When Si nitride Si-N scission by H₃PO₄ (Si(NH₂)₃-NHSiF₃ cluster, aqueous phase) (3 further explicit waters, etchant at 1 mol/L, associative path) is calculated with ωB97M-V/SMD//B3LYP-D4 (remark: this method missed its lab check), the G_rel of the 3rd intermediate (adduct, T = 25 °C, zero at isolated reactants) is -8.8 kJ/mol, the Gibbs free energy of the fourth transition state (Si-N bond cleavage) relative to the separated reactants at 25 °C is -5.4 kJ/mol and the G(product complex) − G(separated reactants) at 25 °C is -55.7 kJ/mol. We ran ωB97M-V/SMD//B3LYP-D4 on aqueous Si–N bond cleavage in Si(NH₂)(OH)₂-NH₂ (Si3N4 cluster model) by H2O with the assistance of H₃PO₄ (3 further explicit waters, etchant at 1 mol/L, associative path) (remark: this method missed its lab check) and found that its G_rel of the 3rd intermediate (adduct, T = 25 °C, zero at isolated reactants) is -62.4 kJ/mol, its Gibbs free energy of the fourth transition state (Si-N bond cleavage) relative to the separated reactants at 25 °C is -31.9 kJ/mol and its G(product complex) − G(separated reactants) at 25 °C is -63.7 kJ/mol.